{"compound": "TaMo2C3", "space_group": "P-6m2", "system": "-1.6% uniaxial strain along [0001]", "method": "GGA-PBE", "average lateral strain [%]": 0.325}
{"compound": "Al3NPSb", "space_group": "P3m1", "system": "-1.5% uniaxial strain along [11-20]", "method": "GGA-PBEsol", "average lateral strain [%]": 0.414}
{"compound": "SnGe₃", "space_group": "No. 160", "system": "-1% [0001] uniaxial strain", "method": "GGA-PBEsol", "average lateral strain [%]": 0.202}
{"compound": "tetragonal perovskite SrRuO₃", "space_group": "No. 140", "system": "+1% [001] uniaxial strain", "method": "GGA-PBE", "average lateral strain [%]": -0.289}